Calculated properties

Al16Hf3Sr3 in C2/m, monoclinic, (001) plane strained biaxially by -2% | DFT (PBE) | density of states within about 0.4 eV of the Fermi level: 0.378 states/eV per atom | mean in-plane stress, positive in tension: -2.897 GPa
Fe3S4 in Fd-3m, cubic | DFT (PBEsol) | density of states within about 0.4 eV of the Fermi level: 0.928 states/eV per atom | spin polarisation near the Fermi level: -35.33 % | largest spin moment on one atom: 1.548 μB
HfMo2S8W in P-6m2, hexagonal | LDA (VWN) | density of states within about 0.4 eV of the Fermi level: 0.110 states/eV per atom
CoNi4Si10 in I4/mmm, +1% biaxial strain in the (001) plane, other dimensions held | DFT (PBEsol) | density of states within about 0.4 eV of the Fermi level: 0.242 states/eV per atom | energy relative to the unstrained cell: 2.717 meV/atom | mean in-plane stress, positive in tension: 3.331 GPa
C3HfV4 in P63/mmc, hexagonal, external pressure of 7.5 GPa | DFT (PBEsol) | density of states within about 0.4 eV of the Fermi level: 0.650 states/eV per atom
Ba2Au3Sb3O8 in R32, at 2.5 GPa | PW91 | density of states within about 0.4 eV of the Fermi level: 0.364 states/eV per atom
CHfN2Zr2 in P3m1, trigonal, keeping the Ti2HfCN2 lattice | DFT (PBE) | density of states within about 0.4 eV of the Fermi level: 0.250 states/eV per atom
HfN6TaV4 in P3m1, trigonal, (10-10) plane strained biaxially by -0.8% | revPBE | density of states within about 0.4 eV of the Fermi level: 0.712 states/eV per atom
As7Ni12Y2 in P-6, hexagonal | r2SCAN meta-GGA | density of states within about 0.4 eV of the Fermi level: 0.565 states/eV per atom
Bi2O7Pb2 in Fd-3m, cubic | SCAN (remark: doubtful: the average over energy may be far from the value at the Fermi level itself, and can even change the other way) | density of states within about 0.4 eV of the Fermi level: 0.316 states/eV per atom
CMoNbSi in P3m1, trigonal, P3m1 ordered phase, 57% dissimilar pairs | AM05 | density of states within about 0.4 eV of the Fermi level: 0.588 states/eV per atom
HfN5Nb2Ta2 in Amm2, orthorhombic | r2SCAN+D3(BJ)-ATM | density of states within about 0.4 eV of the Fermi level: 0.342 states/eV per atom
Hf2MoN4Zr in P-6m2, hexagonal, P-6m2 ordered phase, 14% dissimilar pairs | DFT (PBE) | density of states within about 0.4 eV of the Fermi level: 0.422 states/eV per atom
InMo6S8 in R-3, rhombohedral, (0001) plane strained biaxially by -1.5% | r2SCAN meta-GGA (remark: doubtful) | density of states within about 0.4 eV of the Fermi level: 0.475 states/eV per atom
Al8Cu2IrNi5 in Cmmm, orthorhombic, under uniaxial strain of +2.4% in the [100] direction, other dimensions fixed | DFT (PBEsol) | density of states within about 0.4 eV of the Fermi level: 0.369 states/eV per atom | energy relative to the unstrained cell: 3.962 meV/atom | uniaxial stress, positive in tension: 4.271 GPa
HfN6Nb5 in R32, rhombohedral | r2SCAN meta-GGA | density of states within about 0.4 eV of the Fermi level: 0.267 states/eV per atom